Simulation summary

| compound | space group | theory | remark | energy of mixing ΔE_mix (reference states: BaAgO₂ and BaAgS₂, both in space group P4/mmm) [meV/atom] |
|---|---|---|---|---|
| Ag₂Ba₂SO₃ | Fmmm | GGA-PBEsol | doubtful: the cell and its end members may not have kept one structure | 124.6 |